formula & space group & system & functional & heat of solution of Be on C's site [eV] & heat of solution of Be on C's site at saturation [eV] & change of volume by one atom of Be on C's site [Å³] \\
\hline
Ti5VC4 & C2/m, monoclinic & dilute Be impurity & r2SCAN meta-GGA & 0.78 & 1.15 & 4.7 \\
TiV2C & Cmcm & dilute Be solute & r2SCAN meta-GGA & 0.62 & 0.99 & 6.2 \\
ZrNbC2 & R-3m & dilute Be solute & r2SCAN meta-GGA & 2.25 & 2.63 & 4.7 \\